At the r2SCAN+rVV10 level, ScAuSrTe3 in Cmcm shows a formation enthalpy of -1.2 eV atom⁻¹.

At the r2SCAN+rVV10 level, La4GeBi2 in I-42d shows a formation enthalpy of -1.1 eV atom⁻¹.